Simulation summary

Au5BO4 (P-42m, #111); r²SCAN; E_form: -0.38 eV per atom
Sr2N3H (I41md, #109); HSE06; computed energy gap: 1.50 eV
RuO(PO4) (C2/c, #15); r²SCAN; B0: 92 GPa
ordered Sn0.5Ge0.5Se0.5S0.5 (P21/m, #11); r2SCAN+rVV10; E_form: -0.36 eV per atom
CrRuO4 (Cmmm, #65); r2SCANh; E_form: -1.67 eV per atom
In5BiSe (P-1, #2); r²SCAN; crystallographic density Dx: 7.29 g cm⁻³; E_hull (compound itself excluded from the hull): 50 meV per atom; energy of cohesion: 2.57 eV per atom; N(EF): 0.37 per eV per atom
ScNbV4In2 (P4/mmm, #123); r²SCAN; shear elastic modulus: 40 GPa; E: 106 GPa
Ba2MoSnAs4 (P42/mcm, #132); r²SCAN; volume: 28.9 A^3/atom